DFT results

r2SCAN's bands fitted to HSE06's (with spin-orbit coupling) gives tetragonal Mg5Bi2Sb8 (I4_122) (temperature: 900, bands: hse06, carriers: electrons, doping: 19) a bandgap of the input band structure (HSE06 with SOC) of 1.05 eV.

r2SCAN's bands fitted to HSE06's (with spin-orbit coupling) predicts that Ba4PdP2 (I-42d) (temperature: 600, bands: hse06, carriers: electrons, doping: 19) has a bandgap of the input band structure (HSE06 with SOC) of 1.00 eV.

r2SCAN's bands fitted to HSE06's (with spin-orbit coupling) predicts that monoclinic SrLa2C6 (P2_1/c) (temperature: 900, bands: hse06, carriers: electrons, doping: 19) has a bandgap of the input band structure (HSE06 with SOC) of 1.68 eV.

r2SCAN's bands fitted to HSE06's (with spin-orbit coupling) predicts that rhombohedral LiTaI6 (R-3) (temperature: 900, bands: hse06, carriers: holes, doping: 19) has a bandgap of the input band structure (HSE06 with SOC) of 0.99 eV.